Simulation summary

With MACE-MPA-0 (machine-learned potential), we obtain for rhombohedral PtCaSr<sub>3</sub>O<sub>6</sub> (R-3c) a Hill shear modulus of 51.04 GPa, a modulus of elasticity (Hill average) of 130.7 GPa, a C11 of 154.2 GPa, a C12 of 67.06 GPa, a C13 of 58.93 GPa and a C33 of 220.9 GPa. With SCAN, we obtain for a two-dimensional crystal of PtPdAsI a density of states within about 0.2 eV of the Fermi energy of 0.352 states/eV per atom. Calculations on trigonal ZnHgS<sub>2</sub> (P3m1) (-1% equibiaxial strain in (10-10)) with DFT (PBE) yield a calculated energy band gap of 0.56 eV. With DFT (PBEsol), we obtain for orthorhombic Ge<sub>2</sub>ZrTiO<sub>8</sub> (Pmm2) a density of 5.119 g/cm³, a ⟨d<sub>NN</sub>⟩ of 1.885 Å, a cell length a of 3.055 Å, a lattice constant b of 3.671 Å, a unit-cell parameter c of 11.93 Å and an average distance from the Ge site to its 4 nearest neighbors of 1.883 Å. Experimentally, unstrained Fe0.625Ni0.375 (alloy) has a saturation moment per atom of 1.914 μB (2 K, mean moment, mainly fcc). With DFT (LDA), we obtain for orthorhombic Ni<sub>3</sub>Fe<sub>5</sub> (C222) (+2% equibiaxial strain in (001)) a magnetic moment of 1.88 μ_B/atom. With DFT (PBEsol), we obtain for hexagonal Co<sub>3</sub>ZrB<sub>2</sub> (P6/mmm) a formation energy from the elements of -0.64 eV/atom. With DFT (r2SCAN), we obtain for hexagonal Co<sub>3</sub>Nb<sub>3</sub>Ge<sub>2</sub>Si (P-62m) (remark: doubtful: it includes the strain energy of another functional's geometry) a formation energy from the elements of -0.43 eV/atom. With DFT (r2SCAN), we obtain for orthorhombic CdZn<sub>2</sub>Te<sub>3</sub> (Cmc2<sub>1</sub>) a density of 5.657 g/cm³, a ⟨d<sub>NN</sub>⟩ of 2.678 Å, a cell length a of 13.25 Å, a lattice constant b of 7.654 Å, a unit-cell parameter c of 7.249 Å and an average distance from the Te site to its 4 nearest neighbors of 2.713 Å. Calculations on tetragonal HgCuCl<sub>4</sub> (P-4m2) with PBE+D3(BJ) (remark: doubtful) yield a density of states within about 0.2 eV of the Fermi energy of 0.334 states/eV per atom and a spin polarisation near the Fermi level of -59.98 %. Calculations on orthorhombic RuTiPb<sub>2</sub>O<sub>6</sub> (Pmm2) with DFT (PBE) yield a magnetic moment of 0.10 μ_B/atom. Calculations on rhombohedral cadmium tin diphosphide (R3m) (-2.4% strain applied along the [1-100] axis) with DFT (PBEsol) yield a volume per atom of 25.2 A^3/atom. With rev-vdW-DF2, we obtain for orthorhombic Ga<sub>3</sub>NSb<sub>2</sub> (Immm) a formation energy from the elements of 0.07 eV/atom. With PBE0, we obtain for hexagonal BaScPI<sub>2</sub> (P-6m2) (6 GPa) a calculated E<sub>g</sub> (direct) of 2.076 eV. Calculations on a two-dimensional crystal of Hf<sub>3</sub>S<sub>5</sub>Te with MS2 yield an IP of 6.10 eV. With DFT (PBE), we obtain for monoclinic AlGaY<sub>6</sub>N<sub>8</sub> (C2/m) (remark: doubtful: it includes the strain energy of another functional's geometry) a formation energy from the elements of -1.33 eV/atom. Calculations on rhombohedral SnMg<sub>4</sub>Se<sub>4</sub>Te (R3m) with vdW-DF-C09 yield a calculated energy band gap of 0.63 eV.